Task: estimate the LDA result for a (001)-oriented surface of InLaSc in P4/nmm (7.8 Å thick).
Answer: work function 2.79 eV

Q: What does r²SCAN give for a (10-10)-oriented surface of Pd2SbZr in P63/mmc (11.5 Å thick)?
A: The work function is 3.82 eV.